1. additional cobalt atom in the amorphous Ga2O3 matrix, average of the lowest-energy sites of the cells: PBEsol on r2SCAN geometries (remark: not checked against measurements; a learned potential made the glass; this method may prefer other sites) (3+/2+) thermodynamic transition level above the valence band edge 0.53 eV
2. non-crystalline In-Ga oxide of metal composition In:Ga = 1:1, O atom (bonded to 1 In and 2 Ga; 3.36 Å from the defect) at interstitial H (charge +1; as a hydroxyl; nearest metals Ga at 2.5 Å, In at 2.7 Å, In at 2.7 Å, Ga at 2.8 Å and In at 3.1 Å): LAK on r2SCAN geometries (remark: such values missed their lab check; a learned potential made the glass) ¹⁷O NMR quadrupolar coupling parameter C_Q 4.64 MHz
3. Ge(100)-(2×1) slab with one OH at the same end of every dimer in a row and one H at the opposite end, N atom (in C8H25HfN4; bonded to 2 C and Hf; one of 2 alike) of reacted Hf(NMe2)4 (turned into C8H26HfN4O (with H2O from the slab, on Ge and O)), coverage = 0.78/nm2: r2SCAN on r2SCAN+rVV10 geometries (remark: other products may be lower) ground-state Bader charge of N -1.29 e, Bader charge on N in the core-hole state, including the charge of the hole -1.19 e, adsorbate Bader electron gain in the core-hole state (overstates charge transfer) 0.19, CLS_max − CLS_min for N 1s over like atoms (initial state) 0.15 eV
4. α-cristobalite SiO2(101) with 4.9 single silanols per nm², band of the O-H stretch of hydrogen-bonded OH bonded to Si (the higher in wavenumber of 2 such; one mode per cell) at the reacting site after the step Hf-O-H* + InMe3 → Hf-O-InMe2* + CH4 (earlier: HfCl4 binds at O-H and loses Cl as HCl, then H2O replaces the grafted group's Cl with OH, releasing HCl (three times)), 1.6 nm² cell: DFT-PBEsol (remark: such values missed their lab check in r2SCAN+rVV10; noisy force constants; the product may have lower forms) harmonic frequency 3105 cm-1
5. clean C54-TiSi2(001), F atom (bonded to C, and to Ti of the surface; one of 2 alike) of intact adsorbed CF2, coverage = 0.64/nm2: r2SCAN+rVV10 (remark: the thin slab distorts; the surface is metastable, as it has a lower form; at best metastable, as a reacted form is lower) r(F-C) 1.46 Å, length of the F-Ti bond to the substrate 2.37 Å, vertical offset Δz from the highest non-H atom of the pre-adsorption surface 1.9 Å
6. amorphous In-Ga-Zn oxide (In:Ga:Zn = 1:3:2), In atom (bonded to 5 O; to 6 O without the defect; 3.57 Å from the defect) at an O vacancy (charge +2; the missing O was bonded to 3 Ga; nearest metals Ga at 1.9 Å, Ga at 2.1 Å, Ga at 2.4 Å, Ga at 3.3 Å and Ga at 3.3 Å): LAK on r2SCAN geometries (remark: such values missed their lab check, which had only other elements; a learned potential made the glass; includes a lasting rearrangement of the glass) ¹¹⁵In nuclear quadrupole coupling constant (C_Q) -280 MHz
7. F at the fcc Au Σ5 (210)[001] symmetric tilt GB, solute coverage of one atom per 0.76 nm²: DFT-r2SCAN (remark: only its sign was checked against measurements) Δ(2γ_int) per solute atom in the Rice-Wang model, solute at its most stable site on either fracture surface (negative = embrittling) -0.80 eV, change in work of separation per unit area (solute at its most stable site on either fracture surface) -0.17 J m⁻²
8. gas-phase reaction MoOCl4 + C6H5OH → Mo(OC6H5)(OH)Cl4, second reactant: a molecular model of a phenolic hydroxyl; surface modeled: an oxidised carbon mask, or a resist: ωB97X-D3(BJ) r(H···O) in the product (cleaved bond) 4.14 Å